[ωB97M-V/C-PCM//B3LYP-D4] Ge-Si bond breaking by F⁻(aq) in SiGe modeled as a GeH2(OH)-SiH3 cluster, 3 added explicit waters, c(etchant) = 1 mol/L, along the associative path (remark: this method missed its lab check; no saddle was found, so a constrained structure stands in for it): G_rel of the 1st TS (forming Ge–F bond, 25 °C, zero at separated reactants) = 58.9 kJ mol⁻¹, G(TS2) − G(separated reactants) for the Ge–Si bond-breaking step at 25 °C = 126.5 kJ mol⁻¹